DFT results

PtTaNbTe6 in Cm by TM => density of states within about 0.2 eV of the Fermi level 0.263 states/eV per atom
Gd2CrO6 in I-42m by CHGNet 0.3.0 (machine-learned potential) => lowest optical phonon at the zone centre (negative if imaginary) 59.67 cm⁻¹